Compound  System  Method  Remark  Result
rhombohedral InGaZnO₄ (R3m) with Hf substituting for 25% of the Ga (3.1×10²¹ dopants per cm³)  layered Ga/Zn ordering, periodically repeated neutral impurities, r2SCAN lattice of the pure host crystal, spin-orbit coupling not included  HSE06 on r2SCAN geometries  not checked against measurements  number of free electrons donated by each dopant atom 1; calculated EC − EV of the undoped host 2.996 eV
4H-SiC:As (P63mc, [As] = 3.0×10²¹ cm⁻³, 6.25% of Si sites)  r2SCAN cell dimensions of the dopant-free crystal, periodic neutral dopants, k site 4-fold coordinated by C, local point group 3m, spin-orbit effects excluded  LAK on r2SCAN geometries  not checked against measurements; another form is close in energy, and other methods may prefer it  number of free electrons donated by each dopant atom 1
4H-SiC:As (P63mc, [As] = 1.3×10²¹ cm⁻³, 2.78% of C sites)  ordered array of neutral impurities on hexagonal (h) sites, 4 nearest-neighbor Si, pure host's r2SCAN lattice, local symmetry 3m, spin-orbit coupling neglected  TASK on r2SCAN geometries  not checked against measurements; another form is close in energy, and other methods may prefer it  number of free electrons donated by each dopant atom 1
tetragonal SnO₂ (P42/mnm) doped with 5.7×10²⁰ cm⁻³ H (1.04% of the O sites)  neutral dopants on a regular lattice, r2SCAN cell of the dopant-free crystal, SOC off  TASK on r2SCAN geometries  not checked against measurements  number of free electrons donated by each dopant atom 1